Computed values

The reaction [C2H3O2]* + Ru(cymene)(chd) → [C2H3O2]Ru(cymene)* + chd (Ru(cymene)(chd) = (1,3-cyclohexadiene)(p-cymene)ruthenium) at a full inhibitor layer of acetic acid (bound by AcOH + OH* → C2H3O2* + H2O; 0.7 per nm²) on methylated a-SiO2 (SiOCH model) with 2.8 Si-CH3 and 1.4 OH per nm² (in-plane cell area 1.45 nm²) was studied in ωB97M-V//r2SCAN+rVV10 (remark: not checked against measurements; one patch of a glass that a learned potential made; the slab may have a lower form), where its overall reaction energy, separated reactants to separated products equals 2.03 eV.
the dissociation of adsorbed RuH into adsorbed Ru and H on Al-terminated RuAl(100) was studied in r2SCAN+rVV10//rev-vdW-DF2 (remark: this method puts whole depositions too far uphill), where its ΔE_rxn (species adsorbed separately) equals 0.49 eV.
Within optB88-vdW//r2SCAN+rVV10, the reaction [S]* + AlMe2(OiPr) → Me* + [S]AlMe(OiPr)* (AlMe2(OiPr) = isopropoxodimethylaluminium) at a full inhibitor layer of butanethiol (bound by BuSH → C4H9* + S* + ½ H2; 2.7 per nm²) on W (110), bare (in-plane cell area 1.48 nm²) (remark: not checked against measurements) is found to have a reaction energy with the products still adsorbed, referenced to the separated reactants of 0.02 eV.
The reaction HfCp(NMe2)3 → Hf(NMe2)3* + C5H5* (HfCp(NMe2)3 = (cyclopentadienyl)tris(dimethylamido)hafnium) on Mo (110), bare (in-plane cell area 1.12 nm²) was studied in r2SCAN+rVV10 (remark: not checked against measurements), where its reaction energy with the products still adsorbed, referenced to the separated reactants equals -3.85 eV.
The reaction O-H* + Mo(MeCp)(CO)2(NO) → O-Mo(CO)2(NO)* + MeCpH (Mo(MeCp)(CO)2(NO) = dicarbonyl(methylcyclopentadienyl)(nitrosyl)molybdenum) on amorphous Al2O3 with 7.2 OH per nm² (1.11 nm² cell) was studied in ωB97M-V//r2SCAN+rVV10 (remark: not checked against measurements; one patch of a glass that a learned potential made; the slab has a lower form), where its reaction energy with the products still adsorbed, referenced to the separated reactants equals 0.23 eV, its overall reaction energy, separated reactants to separated products equals 1.04 eV, its ΔE_rxn (separated reactants → separated products, surface annealed) equals 0.68 eV and its by-product desorption energy equals 0.81 eV.
the decomposition of Nb(N(CH3)2)3* to Nb(N(CH3)2)2* and N(CH3)2* on the silicon-terminated (10-12) surface of NbSi2 was studied in rev-vdW-DF2 (remark: this method puts whole depositions too far uphill), where its ΔE_rxn (species adsorbed separately) equals -0.46 eV.
Within RPBE//rev-vdW-DF2, the reaction Ti(CH3CH(CH3)O)(CH3C(CH3)O)* → Ti(CH3CH(CH3)O)* + CH3C(CH3)O* on Si/Ti-terminated C54-TiSi2(131) (axes a < b < c) (remark: this method puts whole depositions too far uphill) is found to have a ΔE_rxn (species adsorbed separately) of 1.08 eV.
Within r2SCAN+rVV10, the reaction [C2H3O2]* + Ru(tmm)(CO)3 → [C2H3O2]Ru(tmm)(CO)2* + CO (Ru(tmm)(CO)3 = tricarbonyl(trimethylenemethane)ruthenium) at a full inhibitor layer of acetic acid (bound by AcOH → C2H3O2* + ½ H2; 7.6 per nm²), less one molecule per cell, on Ru (0001), bare (in-plane cell area 1.57 nm²) (remark: not checked against measurements) is found to have a reaction energy with the products still adsorbed, referenced to the separated reactants of 1.46 eV and an overall reaction energy, separated reactants to separated products of 1.53 eV.
Within r2SCAN+rVV10, the etch step *ReCl3 + *Cl → ReCl4(g) (the Re is an adatom, and takes Cl from the terrace) on Re(0001) with 5.7×10¹⁴ cm⁻² Cl adsorbed on the terrace (1.05 nm² slab cell) (remark: not checked against measurements) is found to have an energy of reaction to the adsorbed products, desorption energy not included of 0.00 eV and an E(adsorbed product, lowest form found) − E(reactant state) of -0.39 eV.
the reaction CH3C(C)NCCH* → CH3C(C)NC* + CH* on Co/Si-terminated CoSi(100) was studied in optB88-vdW//rev-vdW-DF2 (remark: not checked against measurements), where its ΔE_rxn (species adsorbed separately) equals 0.14 eV.
Within r2SCAN+rVV10, the etch step (*N)SiF3 + *Si-F → *N-*Si + SiF4(g), where the two that stay were already bonded before the step (SiF4 leaving, with a neighbour's F; once the site has reacted with 2 HF) on β-Si3N4(0001) with 6.0 F and 6.0 NH per nm² (1.50 nm² cell) (remark: not checked against measurements; the product is barely a minimum) is found to have an energy of reaction to the adsorbed products, desorption energy not included of 2.73 eV.
The etch step (*Si)GeBr3 → *SiBr + GeBr2(g) (GeBr2 leaving) on mono-H-terminated Si(111), one H per top-layer Si (1.15 nm² slab cell) was studied in HSE06-D3(BJ)//r2SCAN+rVV10 with a ωB97M-V cluster correction (remark: r2SCAN+rVV10 missed its lab check on desorption), where its ΔE_rxn including desorption of the products equals 0.76 eV and its E_des of the gaseous product equals 0.46 eV.
*Ti(NH3)Cl → *Ti(NH3) + *Cl on the N/Ti-terminated TiN(100) facet was studied in rev-vdW-DF2 (remark: this method puts whole depositions too far uphill), where its ΔE_rxn (species adsorbed separately) equals 1.15 eV.
The reaction SiH2(g) → SiH2* (addition to dangling bonds; the Si atom bridges the two sites) at two neighbouring top atoms (bare C and bare C) on otherwise H-terminated 4H-SiC(000-1) (in-plane supercell area 0.98 nm²) was studied in ωB97M-V//r2SCAN+rVV10 (remark: not checked against measurements; a structure isn't fully relaxed), where its product energy referenced to the separated reactants equals -5.39 eV.
The reaction Si-C + HF → Si-F + H-C of one molecule with one Si-C bond in SiOCN glass (H atomic fraction 11%, model stoichiometry Si40O40N18C10H14) (site selected as typical, Si–C distance 1.84 Å, first shell of 1 O and 3 C for the attacked Si, 2 H and 2 Si for the leaving C, Si–C–neighbor angles 105°, 109°, 114°) was studied in PBE0-D3(BJ) on r2SCAN+rVV10 geometries (remark: the same calculation in r2SCAN+rVV10 missed its lab check on reaction energies; the glass is a bond-switching model), where its net reaction energy E_rxn (reference: molecule in vacuum and empty glass matrix, negative values favorable) equals -0.56 eV.
the reaction AlH(CH3)2F* + TaF4* → Al(CH3)2F* + TaHF4* on Al-terminated Al3Ta(110) was studied in RPBE//rev-vdW-DF2 (remark: this method puts whole depositions too far uphill), where its ΔE_rxn (species adsorbed separately) equals 0.20 eV.
the Mo(NH2)Cl3(ad) → Mo(HCl)(NH)Cl2(ad) step on the Mo/N termination of β-Mo2N(001) was studied in rev-vdW-DF2 (remark: this method puts whole depositions too far uphill), where its ΔE_rxn (species adsorbed separately) equals 2.29 eV.
The reaction Si-O + HCl → Si-Cl + H-O of one molecule with one Si-O bond in amorphous SiO2 with one OH group to six Si (modelled as Si36O75H6) (at one 1.6 Å bond picked as typical, with the attacked Si bonded to 4 O, and the leaving O to 2 Si at an angle of 150° to the bond) was studied in rev-vdW-DF2 on r2SCAN+rVV10 geometries (remark: the same calculation in r2SCAN+rVV10 missed its lab check on reaction energies; the glass is a bond-switching model), where its net reaction energy E_rxn (reference: molecule in vacuum and empty glass matrix, negative values favorable) equals 0.46 eV.
Within r2SCAN+rVV10//rev-vdW-DF2, splitting of C2H5* into co-products CH3* and CH2* on the (0001) face of cobalt (remark: not checked against measurements) is found to have a ΔE_rxn (species adsorbed separately) of 0.28 eV.
Within r2SCAN+rVV10//rev-vdW-DF2, the reaction of adsorbed AlI with adsorbed H to give adsorbed Al and adsorbed HI on the Al/Ni-terminated (110) surface of NiAl (remark: this method puts whole depositions too far uphill) is found to have a ΔE_rxn (species adsorbed separately) of 2.45 eV.
the decomposition CH2* → CH* + H* over Ni-terminated δ-Ni2Si(100), indexed with b < a < c was studied in r2SCAN+rVV10//rev-vdW-DF2 (remark: not checked against measurements), where its ΔE_rxn (species adsorbed separately) equals 0.25 eV.
Within optB88-vdW//rev-vdW-DF2, the reaction CH2CC* → CHCC* + H* on Al/Co-terminated CoAl(110) (remark: not checked against measurements) is found to have a ΔE_rxn (species adsorbed separately) of 0.10 eV.
Within rev-vdW-DF2, *AlH(CH3)F → *Al(CH3)F + *H on the Al/Rh-terminated RhAl(110) facet (remark: this method puts whole depositions too far uphill) is found to have a ΔE_rxn (species adsorbed separately) of 0.03 eV.
Within rev-vdW-DF2, the reaction CH2CHC* → CHCHC* + H* on Si-terminated TaSi2(10-12) (remark: not checked against measurements; the surface itself rearranges) is found to have a ΔE_rxn (species adsorbed separately) of -0.35 eV.